Computed values

- Sr7Mn4GaSb4O24 (P1, No. 1): HSE06 magnetic moment 0.03 μB per atom
- MnNi6As (Fm-3m): r²SCAN magnetic moment 0.86 μB per atom
- ordered Ta0.5Nb0.5 (Pm-3m, No. 221): r²SCAN magnetic moment 0.00 μB per atom
- K2TiSi3O9 (R3, No. 146): r²SCAN magnetic moment 0.00 μB per atom
- ReSbO6 (Fm-3m, No. 225): r²SCAN magnetic moment 0.00 μB per atom
- CaPt2Zn4 (P42/mnm, No. 136): PBEsol magnetic moment 0.00 μB per atom
- Mg(ClO4)2·2H2O (C2/m, No. 12): r2SCAN+rVV10 magnetic moment 0.00 μB per atom
- Be35AuO36 (P3m1, No. 156): r²SCAN (remark: the magnetic order is undecided) magnetic moment 0.01 μB per atom
- CsMgCl3 (P63/mmc, No. 194): r2SCAN+rVV10 magnetic moment 0.00 μB per atom
- K2Nb3F9 (C2/m, No. 12): r2SCAN+rVV10 magnetic moment 0.00 μB per atom
- Sr2Ag2Al (Fdd2): revTPSS magnetic moment 0.00 μB per atom
- Ag3BiSe4 (C2/m, No. 12): r2SCANh magnetic moment 0.00 μB per atom
- tetragonal Mn3Ge (I4/mmm, No. 139): r²SCAN magnetic moment 0.29 μB per atom [lab value: saturation moment per atom 0.23 μB (D0_22, 298 K, composition Mn3.4Ge)]
- BeAlH5 (P21, No. 4): r²SCAN magnetic moment 0.00 μB per atom
- Sr24Nb15O60(PO4) (R3m, No. 160): r²SCAN magnetic moment 0.00 μB per atom
- Y20CrSi11 (Amm2): r²SCAN magnetic moment 0.10 μB per atom
- KTmBr4 (C2/c, No. 15): r2SCAN+rVV10 (remark: 4f moments left out) magnetic moment 0.00 μB per atom
- WTe8Se7O32 (P1, No. 1): r²SCAN magnetic moment 0.00 μB per atom
- CsSmCdTe3 (Cmcm, No. 63): HSE06+D3 (remark: 4f moments left out) magnetic moment 0.00 μB per atom
- MgRh2Ge (Fm-3m, No. 225): r²SCAN magnetic moment 0.00 μB per atom
- Fe3Zn (Cmmm, No. 65): r²SCAN (remark: the magnetic order is undecided) magnetic moment 0.00 μB per atom
- Hf2Al4C5 (R-3m, No. 166): PBEsol magnetic moment 0.00 μB per atom
- In7Ga24AlN32 (P-43m, No. 215): r2SCANh magnetic moment 0.00 μB per atom
- Pb7CuTi8O24 (P4mm, No. 99): r²SCAN (remark: the magnetic order is undecided) magnetic moment 0.03 μB per atom